Computed values

Calculations on the (100) CaIr2GaSi surface in P4/nmm (8.2 Å film) with r²SCAN+SOC yield a density of states within about 0.2 eV of the Fermi level of 0.423 states/eV per atom.
With DFT-LDA, we obtain for the (100) LaRhAsO surface in P4/nmm (4.1 Å film) a density of states within about 0.2 eV of the Fermi level of 0.874 states/eV per atom.
Calculations on V2Mo5 in C2/m with DFT-LDA yield a density of states within about 0.2 eV of the Fermi level of 0.575 states/eV per atom.
Calculations on a (100)-cut slab of SrMgAg5 (about 7 Å thick, with Au for the outermost Ag) with BLYP (remark: doubtful) yield a density of states within about 0.2 eV of the Fermi level of 0.377 states/eV per atom.
With HSE06 hybrid DFT, we obtain for the (100) Sc5CO5 surface in C2/m (14.2 Å film) a density of states within about 0.2 eV of the Fermi level of 0.343 states/eV per atom.
Calculations on the (010) surface of Mn5FeCo6 in Cmmm (17.9 Å film) with r²SCAN+rVV10 yield a density of states within about 0.2 eV of the Fermi level of 0.707 states/eV per atom, a spin polarisation near the Fermi level of 50.22 % and a largest spin moment on one atom of 3.661 μB.
With r2SCAN meta-GGA, we obtain for CaAgCuSi2 in I-4m2 a density of states within about 0.2 eV of the Fermi level of 0.272 states/eV per atom.
Calculations on the (101) NiAuSn4 surface in P4/mmm (3.7 Å film) with BEEF-vdW yield a density of states within about 0.2 eV of the Fermi level of 0.659 states/eV per atom.
Calculations on the (100) MgIrGe surface in P4/nmm (12.2 Å film) with DFT-LDA yield a density of states within about 0.2 eV of the Fermi level of 0.516 states/eV per atom.
With HSE06 hybrid DFT, we obtain for a (001)-cut slab of Sc2TaNbGe2 (about 15 Å thick, with Zr for the outermost Sc) a density of states within about 0.2 eV of the Fermi level of 0.798 states/eV per atom.
With DFT (PBEsol), we obtain for Sc3Sb2S in P-3m1 a density of states within about 0.2 eV of the Fermi level of 0.349 states/eV per atom, a shear modulus (Hill average) of 45.83 GPa, a Young's modulus (Hill average) of 115.7 GPa, an elastic constant C11 of 131.3 GPa, an elastic constant C12 of 43.29 GPa and an elastic constant C13 of 63.78 GPa.
Calculations on Ni4Cu in I4/m with HSE12s (remark: doubtful: the cells may be in different spin or electronic states, so their differences needn't come from the stated change) yield a density of states within about 0.2 eV of the Fermi level of 0.254 states/eV per atom, a spin polarisation near the Fermi level of -22.09 % and a largest spin moment on one atom of 0.984 μB.
With SOGGA, we obtain for the (11-20) AuAgCuIn surface in P3m1 (4.5 Å film) (remark: doubtful) a density of states within about 0.2 eV of the Fermi level of 0.412 states/eV per atom.
Calculations on the (110) IrPt8 surface in I4/mmm (17.6 Å film) with vdW-DF2 yield a density of states within about 0.2 eV of the Fermi level of 1.802 states/eV per atom.
With DFT (PBEsol), we obtain for the (010) surface of Nb2AsP in Imm2 (10.2 Å film) a density of states within about 0.2 eV of the Fermi level of 0.601 states/eV per atom.
With EV93, we obtain for a (110)-cut slab of CaPtZn3 (about 10 Å thick ({112} on the underlying tetragonal axes), with La for the outermost Ca) a density of states within about 0.2 eV of the Fermi level of 0.492 states/eV per atom.